1. Cu₂HgSiS₄ (No. 31): r²SCAN lowest formation energy of an AB + BA antisite defect pair 0.39 eV
2. LiYI₄ (No. 13), (110) slab: r²SCAN surface energy σ 0.13 J/m²
3. YCu₄Si₃ (No. 123): r²SCAN, from the Fermi surface average plasma frequency 6.05 eV
4. Tl2HgTe2 (Pbam): r²SCANh ΔHf -0.28 eV atom⁻¹
5. Rh₆AgGa₅ (No. 65), (132) slab: r²SCAN surface energy σ 1.61 J/m²
6. antiperovskite Ce3AlN (Pm-3m), neutral N vacancy: r²SCAN total magnetic moment change ΔM upon vacancy formation 0.00 μ_B
7. rock salt BaO (No. 225): r²SCAN density ρ 5.97 g/cc, energy above the convex hull of competing phases -514 meV atom⁻¹, E_coh 5.19 eV atom⁻¹ [observed: density 5.992 g/cm³, cohesive energy 5.09 eV per atom]
8. Ba₈LuCr₇F₄₀ (No. 1): r²SCAN+U (remark: the magnetic order is undecided) total magnetic moment per atom 0.16 Bohr magnetons per atom